First-principles data

| formula | symmetry | method | lowest optical phonon at the zone centre (negative if imaginary) [cm⁻¹] |
|---|---|---|---|
| Zr2TiC2 | P4/mbm | PET-OMAD-S (machine-learned potential) | 134.6 |
| Ta2Cr3Fe | R-3m | MACE-MPA-0 (machine-learned potential) | 107.2 |